Computed values

* reaction Ru(acac)2(CO)2(g) + 2 BH3(g) → Ru(s) + 2 BH2OC(CH3)(CHC(CH3)(O))(g) + 1/2 C2H4(g) + CO2(g), acac: acetylacetonate: CCSD(T) with measured sublimation enthalpies heat of reaction at 298 K (ΔH) -3.78 eV
* low-density amorphous form of SiO2, one Kr atom: transition-state theory on r2SCAN on r2SCAN+rVV10 geometries (remark: not checked against measurements; the glass is a bond-switching model; uncertain by an order of magnitude or more; a real film may be far more permeable) log10 permeability in mol/(m s Pa) at 200 °C (dilute-gas limit, median of 5 cells) -18.1, log10 permeability in mol/(m s Pa) at 400 °C (dilute-gas limit, median of 5 cells) -16.9, log10 permeability in mol/(m s Pa) at 900 °C (dilute-gas limit, median of 5 cells) -15.6
* reaction RuCl2(CO)* → RuCl(CO)* + Cl* on Ru/Si-terminated CsCl-type RuSi(110): rev-vdW-DF2 (remark: this method missed its lab check; the saddle has no imaginary mode on a rigid slab) energy barrier for the surface reaction from the adsorbed initial state 0.23 eV
* amorphous oxide with a metal composition of In:Ga:Zn = 1:3:6, O atom (bonded to 2 In, 1 Ga and 1 Zn; 3.40 Å from the defect) at an O vacancy holding one H (charge -1; as H on metal; the missing O was bonded to 1 In, 1 Ga and 1 Zn; nearest metals Ga at 2.1 Å, Zn at 2.3 Å, Zn at 3.1 Å, In at 3.4 Å and Zn at 3.5 Å): LAK on r2SCAN geometries (remark: such values missed their lab check; a learned potential made the glass; it may ionize in a larger cell; metals trap two of the electrons, and in HSE06 such forms are almost never as stable as charge +1) ¹⁷O quadrupolar coupling constant C_Q 3.90 MHz
* Sb adatom on suspended graphene containing a divacancy (DV): rev-vdW-DF2 on r2SCAN+rVV10 geometries (remark: not checked against measurements; leaving the opening costs more) through-sheet diffusion barrier from where the atom lands 1.07 eV
* ZrO2 (polar orthorhombic, No. 29) doped with La and Ta on 6.25% and 6.25% of the cation sites respectively, σ = 0, Zr28La2Ta2O64 SQS (one configuration), monodomain, direction 1 = longest axis, direction 3 = +P defined from the fluorite structure: GGA-PBEsol (remark: not checked against measurements) piezoelectric stress constant e33 -1.76 C m⁻², piezoelectric stress constant e31 -1.77 C m⁻², piezoelectric stress constant e32 -1.72 C m⁻², piezoelectric stress constant e15 -0.26 C m⁻², piezoelectric stress constant e24 0.82 C m⁻²
* monoclinic zirconia [No. 14], native zirconium interstitial, ground-state configuration in each charge state: HSE (remark: the supercell may bias an open shell's anisotropy; not checked against measurements) ε(+3/+2) − E_VBM at ΔV/V = -1.5% (hydrostatic) 3.601 eV, ε(+3/+2) − E_VBM at ΔV/V = +1.5% (hydrostatic) 3.730 eV, (+3/+2) charge transition level above the VBM at -2% biaxial strain in the (001) plane 3.641 eV, (+3/+2) charge transition level above the VBM at +2% biaxial strain in the (001) plane 3.756 eV, thermodynamic transition level ε(+3/+2) relative to the valence band maximum, uniaxial stress along [100] giving -1% strain 3.636 eV, thermodynamic transition level ε(+3/+2) relative to the valence band maximum, uniaxial stress along [100] giving +1% strain 3.670 eV
* free-standing brookite TiO2(001) slab with 4 cation layers, indices based on a 9.2 × 5.4 × 5.1 Å unit cell, bare surfaces: r2SCAN+rVV10 (remark: not checked against measurements) cation sublattice layer spacing L1–L2 (L1 at the surface, both faces averaged) 2.492 Å, cation sublattice layer spacing L2–L3 (L1 at the surface, both faces averaged) 2.657 Å
* zirconium [No. 194], Cr substituting for Zr at the I2 intrinsic stacking fault on (0001): PBEsol on r2SCAN geometries (remark: not checked against measurements) E_seg at the site nearest the fault plane, negative for binding 0.030 eV, E_seg at the most stable site near the fault, negative for binding -0.092 eV
* adsorbate-free 2×1-reconstructed Si(001) surface in a 4-dimer simulation cell, reaction Ge2H6(g) → GeH3* + GeH3* (dissociative adsorption; the two halves go to facing atoms of two dimer rows) at whichever two nearby dimer atoms give the lowest path (bare Si and bare Si), lateral cell area of 1.18 nm²: r2SCAN+rVV10 (remark: a state with two lone dangling bonds may have a lower, spin-polarized form; its electronic state is in doubt) zero-point vibrational energy (ZPVE) correction to the reaction energy of the product relative to the separated reactants 0.05 eV
* hafnium monosilicide(100) surface [No. 62], outer planes as cut: Hf/Si/Si/Hf at depths of 0.0/0.9/1.5/2.4 Å, axes: 6.9 × 3.8 × 5.2 Å: RPBE//rev-vdW-DF2 (remark: not checked against measurements) surface energy per unit area 2.29 J/m2
* gas-phase dissociation GaMe2(StBu)⁻ → GaMe2 + StBu⁻: ωB97M-V//ωB97X-D3(BJ) (remark: not checked against measurements) ΔE_diss(0 K) 1.73 eV
* amorphous In-Ga-Zn oxide (In:Ga:Zn = 5:1:3), O atom (neighbours Ga at 1.83 Å (which has 4 O), Zn at 1.95 Å (4 O), In at 2.04 Å (6 O); 2.49 Å from the defect) at interstitial H (charge -1; as H on metal; nearest metals Zn at 1.6 Å, Zn at 1.7 Å, Zn at 2.9 Å, In at 2.9 Å and Ga at 3.0 Å): HSE06 ΔSCF on r2SCAN geometries (remark: not checked against measurements; a learned potential made the glass; usually not the lowest form at this charge; without the cell's charged background, about 0.2 eV higher per unit of positive charge) O 1s BE shift vs. mean O BE of the defect-free film -0.43 eV
* Lu3Ni6Si2 [Im-3m], r2SCAN structure: r2SCAN + Boltzmann transport with a constant mean free path (remark: not checked against measurements) [ρ(B) − ρ(0)]/ρ(0) (orbital, B ⊥ J, mean of three axes, Bλ = 100 T nm) 5.7 %, [ρ(B) − ρ(0)]/ρ(0) (orbital, B ⊥ J, mean of three axes, Bλ = 1000 T nm) 130 %, ordinary (orbital) longitudinal magnetoresistance averaged over three axes at a field–mean-free-path product of 100 T nm 1.4 %, ordinary (orbital) longitudinal magnetoresistance averaged over three axes at a field–mean-free-path product of 1000 T nm 13 %
* α-alumina [No. 167], palladium incorporated on the aluminum sublattice, μi = μi(pure element) for every species: HSE (remark: a hybrid suits this metal reservoir poorly; not checked against measurements) defect formation energy of the -3 charge state for EF at the valence band edge 24.33 eV
* a-InGaZnO4 at a low density of 4.75 g/cm³, H atom (neighbours Ga at 1.56 Å (which has 3 O); nearest O at 2.71 and 2.83 Å) at interstitial H (charge -1; as H on metal; nearest metals Ga at 1.6 Å, Ga at 3.3 Å, Zn at 3.5 Å, Zn at 3.5 Å and Ga at 3.6 Å): LAK on r2SCAN geometries (remark: such values missed their lab check, which had only other elements; a learned potential made the glass; usually not the lowest form at this charge; includes a lasting rearrangement of the glass) ²H quadrupolar coupling constant (C_Q) 0.079 MHz, asymmetry parameter η of the electric field gradient tensor 0.03
* LaAlSi2 [P-3m1], r2SCAN structure: r2SCAN + Boltzmann transport with a constant mean free path (remark: this method missed its lab check; so anisotropic that a polycrystal's value can lie far from the mean) low-field Hall coefficient R0 for H ∥ a at T = 295 K -10.5 ×10⁻¹⁰ m³/C, low-field ordinary Hall coefficient RH at 295 K for B ∥ c -11.5 ×10⁻¹⁰ m³/C, directional mean of the ordinary Hall coefficient for ωcτ ≪ 1 at 295 K (RH < 0 for electrons) -10.9 ×10⁻¹⁰ m³/C
* clean Mo(110), C atom (in C6H18HfN3; bonded to 3 H and N; C-N 1.45 Å) of the adsorbed product of the step Hf(NMe2)4 → Hf(NMe2)3* + NMe2*, surface coverage 0.89 nm⁻²: r2SCAN on r2SCAN+rVV10 geometries (remark: the product may have lower forms; the hole is probably overscreened in this small cell; a charge-transfer final state, so the main line may lie higher) final-state partial charge on C from Bader analysis, including the charge of the core hole -0.75 e, gain in QTAIM electron population of the adsorbate due to the core hole (exaggerates the charge transfer) 0.69
* a-HfO2 functionalized with OH at 6.7 groups/nm², Zr atom (bonded to 4 N, and to O of the surface) of intact adsorbed Zr(NMe2)4, surface coverage 0.84 nm⁻²: r2SCAN+rVV10 (remark: one small patch, and a learned potential made the glass; at best metastable, as a reacted form is lower; a bond of the surface opens) shortest Zr–N bond 2.06 Å, distance from Zr to its farthest bonded N neighbor 2.29 Å, distance from adsorbate Zr to the bonded surface O atom 2.16 Å, height along the surface normal, measured from the adsorbate-free slab's topmost heavy atom 1.8 Å
* the gas-phase dissociative electron attachment e⁻ + WOI → WI + O⁻: B2GP-PLYP-D3(BJ)//ωB97X-D3(BJ) (remark: not checked against measurements) thermochemical threshold at 0 K 6.33 eV
* gas-phase dissociative electron attachment e⁻ + AlMe2(CH2Ph) → AlMe2 + CH2Ph⁻: ωB97M-V//ωB97X-D3(BJ) (remark: not checked against measurements) thermochemical threshold at 0 K 2.27 eV
* amorphous oxide with a metal composition of In:Ga:Zn = 1:1:2, O atom (neighbours Zn at 1.95 Å (which has 3 O), Zn at 1.98 Å (3 O), In at 2.18 Å (6 O), In at 2.23 Å (5 O); 2.84 Å from the defect) at an O vacancy (charge +1; the missing O was bonded to 1 In, 1 Ga and 2 Zn; nearest metals Zn at 1.9 Å, Zn at 1.9 Å, In at 2.2 Å, Ga at 2.9 Å and Ga at 3.6 Å): LAK on r2SCAN geometries (remark: a learned potential made the glass; it may ionize in a larger cell; this form is never the stable one in HSE06) Ns↑ − Ns↓ in the atom's PAW sphere 0.007 electrons, p component of the local spin magnetization in the PAW sphere 0.052 electrons
* initially clean Ge(100)-p(2×2) with buckled dimers after adsorption of 0.8 HBr molecules per nm², reaction HBr(g) → HBr(surface, split or whole), A = 1.28 nm² per surface cell: RPBE//r2SCAN+rVV10 (remark: r2SCAN+rVV10 missed its lab check on metals) average reaction energy from zero to this coverage -1.44 eV
* WZ-ZnO(10-10) (clean surface + 4.5 H_ads per nm²), A = 1.34 nm² per surface cell: rev-vdW-DF2//r2SCAN+rVV10 surface-modification-induced change in vacuum level relative to the electrostatic potential at the slab center -0.74 eV